Computed values

## La₂RhP (space group Amm2)
r2SCAN results
mean La Bader volume: 22.5 Å³
mean Rh Bader volume: 26.5 Å³
mean P Bader volume: 26.6 Å³

## AmTa₂O₇ (space group C2/m)
r2SCAN results
mean Am Bader volume: 15.4 Å³
mean Ta Bader volume: 8.9 Å³
mean O Bader volume: 12.6 Å³

## Y2AgGe (space group P21/m)
r2SCAN results
mean Y Bader volume: 17.6 Å³
mean Ag Bader volume: 29.2 Å³
mean Ge Bader volume: 31.6 Å³

## Y₂AuSi (space group P2₁/m)
r2SCAN results
mean Y Bader volume: 16.4 Å³
mean Au Bader volume: 31.6 Å³
mean Si Bader volume: 29.2 Å³